{"compound": "CrNi4Pt7", "space_group": "P-1", "method": "r2SCAN", "formation energy [eV per atom]": -0.13}
{"compound": "Na2CuF4", "space_group": "P21/c", "method": "r2SCAN+U", "electrons per atom (filled shells, Cu 3d)": 9.1, "band centre from the valence band top (filled shells, Cu 3d) [eV]": -2.69, "electrons per atom (filled shells, F 2p)": 5.8, "band centre from the valence band top (filled shells, F 2p) [eV]": -2.69}
{"compound": "TaCoIr", "space_group": "P6_3/mmc", "method": "r2SCAN", "elastic constant (C11) [GPa]": 485, "elastic constant (C12) [GPa]": 231, "elastic constant (C13) [GPa]": 123, "elastic constant (C33) [GPa]": 555, "elastic constant (C44) [GPa]": 98.6}
{"compound": "Y2MgCu16", "space_group": "R3m", "method": "r2SCAN", "mean Bader charge (Y) [e]": 1.76, "mean Bader charge (Mg) [e]": 1.56, "mean Bader charge (Cu) [e]": -0.32}